First-principles data

Crystal; Space group; Theory; VBM offset between the two spin channels [eV]; Spin splitting between the conduction band edges [eV]
KCo4(PO4)3; No. 58; r²SCAN+U; 0.28; 0.50